Simulation summary

Q: What does PBEsol give for MgCuSTe (P4/mmm) (3 GPa)?
A: The real refractive index (589 nm) is 1.794, the extinction coefficient κ (λ = 589 nm) is 0.778, the real refractive index (193 nm) is 2.077 and the extinction coefficient κ (λ = 193 nm) is 2.074.

Q: What does r2SCAN give for BiAlH6 (Fm-3m) (remark: doubtful: two programs disagree under PBEsol)?
A: The real refractive index (589 nm) is 4.385 and the extinction coefficient κ (λ = 193 nm) is 1.159.

Q: What does r2SCAN give for ZnHgSSe (P2/m) (remark: doubtful: two programs disagree under PBEsol)?
A: The real refractive index (589 nm) is 3.171 and the extinction coefficient κ (λ = 589 nm) is 0.493.

Task: estimate the PBEsol result for GePb5C5Sn (Pmm2) (remark: doubtful).
Answer: real refractive index (589 nm) 3.438

Task: estimate the r2SCAN result for Au2Ag2Ga (P4/mbm) (ε_[110] = -3%, uniaxial).
Answer: real refractive index (589 nm) 0.848 and extinction coefficient κ (λ = 193 nm) 1.439

Task: estimate the GW (G0W0@r²SCAN) result for hafnium disulfide (P-6m2) (remark: doubtful).
Answer: real refractive index (589 nm) 3.158 and extinction coefficient κ (λ = 589 nm) 0.297
As measured, HfS2 (P-3m1) has a refractive index of 2.49.

Q: What does PBEsol give for W3ReMn8 (P3m1)?
A: The real refractive index (589 nm) is 3.048 and the real refractive index (193 nm) is 1.001.

Task: estimate the rev-vdW-DF2 result for ZrS5 (Cmcm).
Answer: real refractive index (589 nm) 3.354, real refractive index (193 nm) 1.657 and extinction coefficient κ (λ = 193 nm) 1.825

Task: estimate the mBJ result for Sb2Te2Se (Immm) (remark: doubtful).
Answer: real refractive index (589 nm) 4.101

Task: estimate the PBEsol result for HgSiSe (P21/m) (remark: doubtful).
Answer: real refractive index (589 nm) 2.822 and extinction coefficient κ (λ = 589 nm) 4.474

Task: estimate the r2SCAN result for GeMg4O5 (I4/mmm) (5 GPa).
Answer: real refractive index (589 nm) 2.145, real refractive index (193 nm) 2.168 and extinction coefficient κ (λ = 193 nm) 0.438

Task: estimate the r2SCAN result for CuGeNS (R3m) (remark: doubtful: two programs disagree under PBEsol).
Answer: real refractive index (589 nm) 3.376 and extinction coefficient κ (λ = 193 nm) 1.564

Task: estimate the PBEsol result for CuNiAgIn (Pmm2) (remark: doubtful).
Answer: real refractive index (589 nm) 2.269

Task: estimate the LAK result for orthorhombic germanium telluride (4 GPa) (remark: doubtful).
Answer: real refractive index (589 nm) 3.078 and extinction coefficient κ (λ = 589 nm) 6.518
Experimentally, GeTe (R3m) at ambient pressure has a refractive index of 6.

Q: What does PBEsol give for CsSbN2 (Fd-3m) (remark: doubtful: two programs disagree under PBEsol)?
A: The real refractive index (589 nm) is 2.791 and the extinction coefficient κ (λ = 589 nm) is 0.559.

Task: estimate the r2SCAN result for TaNbRh6 (P4/mmm) (remark: doubtful: two programs disagree under PBEsol).
Answer: real refractive index (589 nm) 4.983 and extinction coefficient κ (λ = 193 nm) 2.435

Q: What does r2SCAN give for CrNbO3 (R-3c)?
A: The real refractive index (589 nm) is 1.115, the real refractive index (193 nm) is 1.932 and the extinction coefficient κ (λ = 193 nm) is 1.328.

Task: estimate the r²SCAN+D3(BJ) result for TiSe5 (Cmcm) (-1.2% biaxial strain parallel to (010)).
Answer: real refractive index (589 nm) 2.530, real refractive index (193 nm) 1.044 and extinction coefficient κ (λ = 193 nm) 1.544

Task: estimate the TASK result for Pb3CdSe4 (Amm2) (at 4 GPa) (remark: doubtful).
Answer: real refractive index (589 nm) 4.349 and extinction coefficient κ (λ = 589 nm) 0.232

Q: What does PBEsol give for Ti2Fe2In (P4/mbm) (remark: doubtful)?
A: The real refractive index (589 nm) is 3.240, the real refractive index (193 nm) is 1.318 and the extinction coefficient κ (λ = 193 nm) is 2.155.

Task: estimate the AM05 result for PdPt3Sn8 (Pm-3m) (remark: doubtful).
Answer: real refractive index (589 nm) 2.947 and real refractive index (193 nm) 0.951

Q: What does PBEsol give for CuNbSe3 (R-3) (remark: doubtful: two programs disagree under PBEsol)?
A: The real refractive index (589 nm) is 2.306.

Task: estimate the r2SCAN result for ScSiIO6 (P312) (remark: doubtful: two programs disagree under PBEsol).
Answer: real refractive index (589 nm) 3.342 and extinction coefficient κ (λ = 589 nm) 0.123

Task: estimate the r2SCAN result for FePdP (P4/nmm) (remark: doubtful: two programs disagree under PBEsol).
Answer: real refractive index (589 nm) 3.256 and extinction coefficient κ (λ = 589 nm) 2.365

Q: What does r2SCAN give for As2Ir2O7 (Fd-3m) (remark: doubtful: two programs disagree under PBEsol)?
A: The real refractive index (589 nm) is 1.802 and the extinction coefficient κ (λ = 193 nm) is 1.909.

Q: What does PBEsol give for ScTiRu6B (P42/mmc) (remark: doubtful: two programs disagree under PBEsol)?
A: The real refractive index (589 nm) is 3.738.

Task: estimate the PBEsol result for Pb4HgSeTe4 (I4/mmm) (remark: doubtful).
Answer: real refractive index (589 nm) 4.409

Task: estimate the PBEsol result for NbIr (P4/mmm) (+2% uniaxial strain along [001]) (remark: doubtful: two programs disagree under PBEsol).
Answer: real refractive index (589 nm) 3.973 and extinction coefficient κ (λ = 589 nm) 3.446

Task: estimate the PBEsol result for CoAu4Cu5 (P3m1) (remark: doubtful: two programs disagree under PBEsol).
Answer: real refractive index (589 nm) 1.567 and real refractive index (193 nm) 1.140

Task: estimate the PBEsol result for Pt3C (P6322) (remark: doubtful: two programs disagree under PBEsol).
Answer: real refractive index (589 nm) 3.068, extinction coefficient κ (λ = 589 nm) 2.779 and real refractive index (193 nm) 2.052

Q: What does PBEsol give for Ga4SbBi3 (P-43m) (remark: doubtful)?
A: The real refractive index (589 nm) is 3.535.

Task: estimate the PBEsol result for WAlSe4 (C2/m) (remark: doubtful: two programs disagree under PBEsol).
Answer: real refractive index (589 nm) 3.115